First-principles data

Compound; Case; Theory; Remark; Result
[Zn(CH2N5)(H2O)5]+ (solvent: water); "octahedral, singlet, ligand bound by 1 ring N; ligand, in any protonation state: 5-aminotetrazolate"; ωB97M-V/SMD//B3LYP-D4 with no outer waters; -; "IAO charge on Zn 1.56 e; intrinsic atomic orbital charge on the 5-aminotetrazolate ligand -0.78 e; mean IAO charge of the aqua ligands 0.04 e; IAO partial charge of the most positively charged hydrogen atom 0.435 e"
α-cristobalite SiO2(101) slab terminated with chlorine at 4.9 atoms/nm²; tricarbonyl(trimethylenemethane)ruthenium adsorbed, 1.63 nm² cell, gas at 10 Pa; transition-state theory on HSE06-D3(BJ)//r2SCAN+rVV10; not checked against measurements; log10 of the equilibrium fractional coverage of the molecular (non-dissociated) precursor state at 250 °C, ignoring its reactions -9.3
antipolar orthorhombic (Pbca) Hf0.5Zr0.5O2 with Ca on 3.12% of the cation sites and compensating vacancies on 1.56% of the O sites; clamped to the polar phase's (001) plane at -2% biaxial strain, in its own lowest orientation, one quasi-random Zr16Hf15CaO63 cell; r2SCAN+rVV10; -; "average Bader charge per Ca atom 1.58 e; average Bader charge per Hf atom 2.72 e; average Bader charge per Zr atom 2.69 e; average Bader charge per O atom -1.36 e"
amorphous In-Ga-Zn oxide (In:Ga:Zn = 4:2:3); "O atom (neighbours Ga at 1.86 Å (which has 3 O), In at 2.10 Å (5 O), In at 2.32 Å (5 O), In at 2.54 Å (6 O); 2.24 Å from the defect) at an O vacancy (charge +1; the missing O was bonded to 2 In and 1 Ga; nearest metals Ga at 1.7 Å, In at 2.0 Å, In at 2.1 Å, In at 3.1 Å and Ga at 3.2 Å)"; LAK on r2SCAN geometries; "not checked against measurements; a learned potential made the glass; this form is never the stable one in HSE06"; "contact hyperfine parameter for O-17 -69.9 MHz; principal value of A(¹⁷O) with the smallest magnitude -60.7 MHz; oxygen-17 principal hyperfine parameter A of intermediate magnitude -61.0 MHz; principal ¹⁷O hyperfine coupling constant of largest magnitude -88.1 MHz"